When Al₃MnN₄ in No. 6 is calculated with r2SCAN, the E_form is -1.25 eV per atom.
When AlInAg₂O₄ in No. 143 is calculated with r2SCAN, the E_form is -1.66 eV per atom.
When FeSi₃O₈ in No. 3 is calculated with r2SCAN+U, the E_form is -2.51 eV per atom.
When La2ZnRhSe6 in P-1 is calculated with r2SCAN+rVV10, the E_form is -1.44 eV per atom.
We ran PBEsol on Ru₄Fe₃Sc₈ in No. 221 and found that its E_form is -0.28 eV per atom.
We ran r2SCAN on IrCa₃LiO₆ in No. 167 and found that its E_form is -2.40 eV per atom.
When Au₂CdGeTe₄ in No. 82 is calculated with r2SCAN+rVV10, the E_form is -0.10 eV per atom.
We ran B3LYP on perovskite cerium tantalum nitride in No. 62 and found that its E_form is -1.33 eV per atom.
We ran r2SCAN on Cu₃RuSi₃ in No. 1 and found that its E_form is -0.21 eV per atom.
We ran r2SCAN+rVV10 on WNbS₅ in No. 11 and found that its E_form is -0.89 eV per atom.
We ran HSE06+D3 on Mg₂BaSbAs in No. 62 and found that its E_form is -1.02 eV per atom.
When AgCs₃Te in No. 129 is calculated with r2SCAN, the E_form is -0.69 eV per atom.
We ran r2SCAN on Ta₃N₄ in No. 62 and found that its E_form is -1.32 eV per atom.
When Ga₃TiSi₂ in No. 25 is calculated with r2SCAN, the E_form is -0.24 eV per atom.
When SnBe₄S₄ in No. 156 is calculated with r2SCAN+rVV10, the E_form is -1.07 eV per atom.
We ran r2SCAN on Al₂Re₄Ce in No. 65 and found that its E_form is -0.20 eV per atom.